Calculated properties

* rhombohedral Bi₂FeAlO₆ (R-3, rhombohedral): AM05+U (remark: not the ground state) max. atomic spin moment m_s 4.352 μ_B
* orthorhombic lithium manganese orthosilicate (Pmn2₁, orthorhombic): vdW-DF-cx max. atomic spin moment m_s 4.441 μ_B
* rhombohedral neodymium oxyfluoride, (0001) slab, t_film = 6.5 Å: r2SCAN max. atomic spin moment m_s 2.918 μ_B
* ZnBi2F12, neutral F vacancy (site 3 of 6) in a sheet, 30-atom cell: r2SCAN max. atomic spin moment m_s 0.199 μ_B